With ωB97M-V/SMD//B3LYP-D4, we obtain for the wet-etch step in which HF in water breaks the Mo-O bond of the MoO3 cluster model MoO2(OH)-OMoO2OH (no additional explicit waters, 1 M etchant, path with the incoming group binding the metal first) (remark: this method missed its lab check; includes the metal's uptake of water; the metal may hold too few waters; forms with a further bridge, which can be much lower, were left out) an electronic energy of the reactant complex relative to the separated reactants of -27.1 kJ/mol, an electronic energy of the first transition state relative to the separated reactants (Mo-F forms and H transfer) of 7.4 kJ/mol, an electronic energy of the intermediate relative to the separated reactants (with the bond whole and a new group other than water on the metal) of -64.3 kJ/mol, an electronic energy of the second transition state relative to the separated reactants (Mo-O breaks) of -25.6 kJ/mol and an electronic energy of the product complex relative to the separated reactants of -33.3 kJ/mol.
Calculations on the reaction Ga(CH3)3(g) → Ga(CH3)2* + CH3* (dissociative adsorption; Ga(CH3)2 goes to the N atom and CH3 to the Ga atom) at two bonded surface atoms (bare Ga and bare N) on clean GaN(10-10) with one Al atom substituted at the nearest same-type surface site not bonded to the reaction site (surface supercell of 1.32 nm²) with HSE06-D3(BJ)//r2SCAN+rVV10 (remark: not checked against measurements) yield an adsorption energy before reaction (negative if bound) of -1.80 eV and a reaction energy (from the separated reactants to the product) of -2.71 eV.
With r2SCAN+rVV10, we obtain for a 5-atom Sb cluster on bare ZrN(100) (lowest flat-lying form) (remark: the flat form isn't level) a shortest Sb-Sb distance within the cluster of 2.83 Å, a shortest distance to a surface N atom of 2.18 Å, a net Bader charge on the cluster of -1.98 e, a net Hirshfeld spin moment on the cluster of 0.0 μB and an adhesion energy against the free cluster frozen in this shape (positive if bound) of 9.44 eV.
Calculations on F_O–La_Al in alpha-Al2O3 (R-3c) (charge +1, atom: F with 3 Al at 1.92 to 2.17 Å and 1 La at 2.57 Å, part of the defect) with PBEsol ΔSCF on r2SCAN geometries (remark: such values missed their lab check, which had only other elements) yield a core-level F 1s binding-energy shift (relative to F on O's site at charge +1) of -0.44 eV.
With HSE06, we obtain for Pb_Ge in orthorhombic GeSe an only stable charge of 0.00 e.
Calculations on a surface Mo atom (bonded to 10 Mo, and to N and Mo of the adsorbate; 0.1 Å above the adsorbate-free surface's top heavy atom; one of 2 alike) beside intact adsorbed Mo(NtBu)2(NMe2)2 on pristine molybdenum (110) substrate (adsorbed at an areal density of 0.65/nm²) with r2SCAN ΔSCF on r2SCAN+rVV10 geometries (remark: its lab check passed, but had no case like this; at best metastable, as a reacted form is lower) yield a core-level Mo 3d5/2 binding energy (from the Fermi level, calibrated to one measured line) of 227.78 eV, a core-level Mo 3d5/2 binding-energy shift (relative to the substrate's own line) of -0.12 eV, an initial-state part of the Mo 3d5/2 shift (relative to the substrate's own line) of -0.05 eV and a final-state (screening) part of the Mo 3d5/2 shift (relative to the substrate's own line) of -0.07 eV.
Calculations on the etch step (*Ge)2(*GeH)SiH + HCl(g) → (*Ge)(*GeH)SiHCl + *GeH (HCl breaking the Si-Ge back bond) on (100)-oriented Si0.5Ge0.5 with a 2×1 surface whose dimer atoms each carry one H (Si site, starting coordination 1 H (1.49 Å) + 3 Ge (2.38, 2.39, 2.45 Å), rupture of the 2.38 Å bond, lateral cell area 1.22 nm²) with transition-state theory on rev-vdW-DF2//r2SCAN+rVV10 (remark: r2SCAN+rVV10 missed its lab check on barriers; a lower path may exist; one random arrangement of the alloy) yield a log10 of the rate of crossing the barrier in s⁻¹ (from the gas at 1 Torr, per free site, 25 °C) of -14.6, a log10 of the rate of crossing the barrier in s⁻¹ (from the gas at 1 Torr, per free site, 250 °C) of -6.9, a log10 of the rate of crossing the barrier in s⁻¹ (from the gas at 1 Torr, per free site, 600 °C) of -2.7, a log10 of the rate constant of crossing the barrier in s⁻¹ (from the adsorbed state, 25 °C) of -8.5 and a log10 of the rate constant of crossing the barrier in s⁻¹ (from the adsorbed state, 250 °C) of 0.3.
With LC-ωPBE-D3(BJ)/SMD//B3LYP-D4, we obtain for the aqueous cleavage of the B-O bond of B(OH)F-OSi(OH)3 (a cluster model of borosilicate glass) by H3PO4 with H3O⁺ (3 further explicit waters, etchant at 1 mol/L, its parts already together, associative path) (remark: this method missed its lab check) a Gibbs energy barrier at 25 °C (largest rise from the reactants or any minimum reached first) of 54.7 kJ/mol and a log10 of the Eyring rate per bond in s⁻¹ (25 °C, 1 mol/L of preassociated etchant) of 3.2.
Calculations on the reaction CH3CH2I* → CH2CH2I* + H* on Rh(111) precovered with 9.9 CO per nm² (1.01 nm² cell) with optB88-vdW//rev-vdW-DF2 (remark: not checked against measurements) yield a reaction energy (each species adsorbed separately) of 0.95 eV.
With rev-vdW-DF2, we obtain for CHC on δ-Ni2Si(100) in the b < a < c setting, Ni-terminated, precovered with Si (15.3 nm⁻²) (A = 1.05 nm²) (remark: this method missed its lab check on clean surfaces) a formation energy (against CH4(g) and H2(g)) of 2.91 eV and a change in adsorption energy from the clean surface (positive if weaker) of -0.33 eV.
Calculations on Zn and Si co-doped wurtzite Al0.67Sc0.33N (4.17% and 4.17% of cation sites, respectively) (stress-free, single Al28Sc16Si2Zn2N48 special quasirandom structure, collective polarization reversal through the hexagonal-BN-like intermediate) with r²SCAN (remark: the same calculation in r2SCAN+rVV10 missed its lab check; real films switch at far lower fields) yield an intrinsic coercive field from the path's steepest slope (forward) of 13.2 MV/cm and an intrinsic coercive field from the path's steepest slope (backward) of 13.4 MV/cm.
With HSE06, we obtain for C_O–La_Hf in monoclinic HfO2 (charge 0, spin 1/2, on the O site with 4 Hf at a mean 2.20 Å, about C1 symmetry, nucleus: Hf with 6 O at 2.02 to 2.21 Å and 1 C at 2.49 Å, 2.49 Å from the atom with the most spin) (remark: the isotropic part lacks core polarization) a principal ¹⁷⁷Hf hyperfine value (smallest in size) of 67.8 MHz, a principal ¹⁷⁷Hf hyperfine value (middle in size) of 69.4 MHz and a principal ¹⁷⁷Hf hyperfine value (largest in size) of 105 MHz.
Calculations on an ordered monolayer of the phosphonic acid C6H7O3P (R-PO(OH)2 → RPO3H* + H*, R = phenyl, H* on a surface anion) on bare β-Ga2O3(010) (4.37 × 10¹⁴ molecules/cm², 3 per cell) with r2SCAN+rVV10 on rev-vdW-DF2 geometries (remark: not checked against measurements; the uncoated surface has a lower, rebuilt form; protons moved, so the layer isn't quite the equation's product) yield a reaction energy per molecule (from the uncoated surface and the gas, negative if favourable) of -3.82 eV.
With GGA-PBEsol, we obtain for a 2-atom Ti cluster on Si(111), with one H on each top Si atom (lowest form found, including any reaction with the surface) (remark: the same calculation in r2SCAN+rVV10 missed its lab check; it reacts with the surface, and a lower structure may well be missing) a binding energy per atom against isolated adatoms (positive if bound) of 0.41 eV.
Calculations on the wet-etch reaction in which aqueous HF2⁻ breaks the Si-Si bond of silicon modeled as a SiH2(SiH3)-SiH3 cluster (microsolvated by 4 extra waters, 1 mol/L etchant, associative route) with LC-ωPBE-D3(BJ)/SMD//B3LYP-D4 (remark: this method missed its lab check) yield a Gibbs energy of the reactant complex relative to the separated reactants (25 °C) of 30.5 kJ/mol, a Gibbs energy of the first transition state relative to the separated reactants (Si-F forms and 2 H transfers, 25 °C) of 66.4 kJ/mol, a Gibbs energy of the intermediate relative to the separated reactants (adduct, 25 °C) of 65.2 kJ/mol, a Gibbs energy of the second transition state relative to the separated reactants (Si-Si breaks and 2 H transfers, 25 °C) of 116.8 kJ/mol and a Gibbs energy of the product complex relative to the separated reactants (25 °C) of -46.7 kJ/mol.
Calculations on a C atom (in C8H13Pt; bonded to 3 C, and to N of the surface) of reacted Pt(MeCp)Me3 (split into C8H13Pt (on Ga and N) and CH3 (on Ga)) on bare (10-10) face of GaN (adsorbed at an areal density of 1.01/nm²) with r2SCAN+rVV10 (remark: other products may be lower) yield a shortest bond length C-C of 1.52 Å, a longest bond length C-C of 1.55 Å, a bond length C-N (to the surface) of 1.49 Å and a height above the adsorbate-free surface's top heavy atom of 1.5 Å.
Calculations on Hg_Si in 4H-SiC (P6_3mc) (4H polytype, charge 0, spin 1, on the hexagonal site of Si, about Cs symmetry, nucleus: C with 4 Si at 1.88 to 1.90 Å, 5.49 Å from the atom with the most spin, mean of 2 alike) with HSE06 yield an isotropic ¹³C hyperfine coupling a of 5.61 MHz, an axial ¹³C hyperfine coupling b (A∥ = a + 2b) of 4.01 MHz, a net spin on the atom (in its Voronoi cell) of 0.069 electrons, a net s spin on the atom (in its PAW sphere) of 0.003 electrons and a net p spin on the atom (in its PAW sphere) of 0.043 electrons.
Calculations on the reactant complex (RC) for the abstraction W(CH3)6(g) + OH(g) → W(CH2)(CH3)5(g) + H2O(g) (doublet state) with ωB97X-D3(BJ) yield an entropy at 298 K and 1 bar relative to the separated reactants of -109.4 J/(mol K), a total Hirshfeld charge on the first reactant's atoms of -0.01 e and a net spin population on the first reactant's atoms of 0.03.
With r2SCAN+rVV10, we obtain for sphalerite-type Al0.67Sc0.33N with 8.33% Ti occupancy of the cation sites and 8.33% C occupancy of the anion sites (fully relaxed Al28Sc16Ti4C4N44 supercell, one special quasi-random structure) (remark: not checked against measurements) a lattice constant a of 4.564 Å.
With RPBE on r2SCAN geometries, we obtain for vacancy-assisted hafnium migration in RuAl (Pm-3m) (replacing aluminum, with an aluminum-site vacancy as its partner) (remark: not checked against measurements; a structure wasn't relaxed in its final electronic state; activation energies built on it missed their lab check) a migration barrier (in all three dimensions) of 3.15 eV and a top of the highest hop in which the guest moves (above the lowest guest-vacancy pair) of 3.15 eV.
With HSE06, we obtain for F_O–H_i in cubic Y2O3 (Ia-3) (charge state -1, total spin 1/2, approximate point group C1) a net spin on all the F atoms of 0.00 electrons, a net spin on all the H atoms of 0.00 electrons, a net spin on all the O atoms of 0.37 electrons and a net spin on all the Y atoms of 0.63 electrons.
With r²SCAN, we obtain for a Ga atom (bonded to 4 O; to 5 O without the defect; 3.70 Å from the defect) at interstitial H (charge +1; as a hydroxyl; nearest metals Ga at 2.4 Å, In at 2.6 Å, In at 2.7 Å, In at 2.9 Å and Ga at 3.1 Å) in indium gallium oxide (amorphous, 1 In per 2 Ga) (remark: such values missed their lab check; a learned potential made the glass) a quadrupole coupling C_Q of ⁷¹Ga of -12.7 MHz and a field-gradient asymmetry η of 0.78.
Calculations on thermal ALD of Ni on Ni(111) from Ni(Me-amd)2, then HCHO (doses: 10 Pa for 2 s then 100 Pa for 10 s, with 5 s purges, Me-amd: N,N'-dimethylacetamidinate) with a mean-field microkinetic model on r2SCAN+rVV10//rev-vdW-DF2 (worse than guessing on published processes) (remark: this model missed its lab check; the model has no sink for the precursor's carbon, so any that stays limits growth; self-limited growth, with solid C favoured) yield a net Ni growth per cycle (400 °C) of 0.26 atoms/nm².
Calculations on an In atom (with a share of the trapped electrons; neighbours O at 2.17, 2.28, 2.29 and 2.44 Å; H at 2.02 Å; nearest metal In at 2.80 Å; 2.02 Å from the defect) at an O vacancy with one H 3.6 Å away (charge -1; as H on metal; the missing O was bonded to 2 In and 2 Zn; the metals nearest to the vacant site are In at 1.8 Å, In at 2.1 Å, Zn at 2.3 Å, Zn at 2.4 Å and In at 3.5 Å) in non-crystalline In–Ga–Zn oxide with [In]:[Ga]:[Zn] = 1:1:4 with r²SCAN (remark: a learned potential made the glass; it may ionize in a larger cell; metals trap two of the electrons, and in HSE06 such forms are almost never as stable as charge +1) yield a gain of s electrons in the atom's sphere (relative to the same atom without the defect) of 0.09.